DFT results

Calculations on Ca4Cu3Sb8 in P-4m2 with r2SCAN+rVV10 yield a formation enthalpy of -0.56 eV atom⁻¹. With r²SCAN, we obtain for L21 Ni2CuSn a formation enthalpy of -0.10 eV atom⁻¹. With r2SCAN+rVV10, we obtain for Sr2Pt in C2/m a formation enthalpy of -0.65 eV atom⁻¹. Calculations on K4SnSiS6 in P1 with r2SCAN+rVV10 yield a formation enthalpy of -1.20 eV atom⁻¹. With r2SCAN+U, we obtain for NiZrF6 in Fm-3m a formation enthalpy of -3.38 eV atom⁻¹. Calculations on K2ThF7 in C2/c with r²SCAN yield a formation enthalpy of -3.48 eV atom⁻¹. With r²SCAN, we obtain for La7Co3 in P6_3mc a formation enthalpy of 0.01 eV atom⁻¹. Calculations on La5RhSe4 in I4/mmm with r2SCAN+rVV10 yield a formation enthalpy of -1.94 eV atom⁻¹. With r²SCAN, we obtain for La7Ru4C9 in C2/m a formation enthalpy of -0.37 eV atom⁻¹. With r²SCAN, we obtain for Li2SmSbSe4 in P2/m a formation enthalpy of -1.32 eV atom⁻¹. Calculations on CsK2PuCl5 in Immm with r2SCAN+rVV10 yield a formation enthalpy of -2.24 eV atom⁻¹. Calculations on SrRhZn3 in C2/m with r²SCAN yield a formation enthalpy of -0.37 eV atom⁻¹. With r²SCAN, we obtain for Tl2Ni(CN)4 in P2_1/c a formation enthalpy of 0.21 eV atom⁻¹. With r²SCAN, we obtain for VMo2Si6 in C222 a formation enthalpy of -0.45 eV atom⁻¹. Calculations on Ag4SiP8 in I4_1/a with r²SCAN yield a formation enthalpy of -0.07 eV atom⁻¹. With r2SCAN+U, we obtain for BaMn2CmO6 in P4/mmm a formation enthalpy of -2.68 eV atom⁻¹.